First-principles data

compound & space group & case & functional & remark & result & expt. \\
\hline
ZnHg$_2$Se$_3$ & Cc, monoclinic & - & r2SCAN+rVV10 & - & bulk modulus 58 GPa & - \\
La2Si3O9 & P63/m & - & r2SCAN & - & net magnetic moment 0.0 μB per atom & - \\
SnLaCaSbO$_7$ & Imma, orthorhombic & - & r2SCAN & - & shear modulus 93 GPa; Young's modulus 235 GPa & - \\
orthorhombic ZnGeN2 & Pna21 & - & HSE06 & - & calculated least direct gap 3.21 eV & band gap 3.4 eV (vapor-liquid-solid grown, photoluminescence) \\
Sr8Bi3SbTe2 & C2 & neutral Te vacancy, Te-rich & r2SCAN+rVV10 & - & formation energy 4.6 eV & - \\
Ga$_2$GeSe$_2$Br$_2$ & R$\bar{3}$m, rhombohedral & - & r2SCAN+rVV10 & - & density 4.77 g/cm³; energy above competing phases 103 meV/atom; cohesive energy 3.25 eV/atom & - \\
α-Ti$_4$Bi$_2$O$_{11}$ & - & - & r2SCAN+rVV10 & - & net magnetic moment 0.0 μB per atom & - \\
KTa8B2Te8 & Cm & - & r2SCAN & - & bulk modulus 22 GPa & - \\
ZrSiS & P4/nmm & - & PBEsol & - & shear modulus 96 GPa; Young's modulus 235 GPa & - \\
BiScO4 & P2/c & (11-1) surface & DD-RSH-CAM, as a correction to r2SCAN+rVV10 & a learned potential puts a cut that couldn't be used 0.09 J/m² lower & ionisation energy by DD-RSH-CAM 9.26 eV; electron affinity by DD-RSH-CAM 5.42 eV & - \\
Nb$_4$SnRb$_2$B$_8$O$_{24}$ & P1, triclinic & - & r2SCAN & - & net magnetic moment 0.0 μB per atom & - \\
CdSiAs$_2$ & Pna2$_1$, orthorhombic & - & r2SCAN & - & bulk modulus 68 GPa & - \\